When TaNbRu5Co (space group Immm) (uniaxial strain ∥ [100]: +1.5%) is calculated with DFT-PBE, the lattice parameter along the a axis is 5.542 angstrom, the unit cell dimension b is 5.466 angstrom, the c is 7.643 angstrom, the calculated density is 12.02 g/cm3, the average nearest-neighbour interatomic distance is 2.727 angstrom and the d_min(Ta–first shell) is 2.727 angstrom.